Compound & Space group & System & Method & Perpendicular relaxation of the outermost nickel atoms away from the slab's central plane [angstrom] \\
\hline
Nb2NiP(10-1) slab & P2_1/m & top layer Ni, then Nb & r2SCAN & -0.05 \\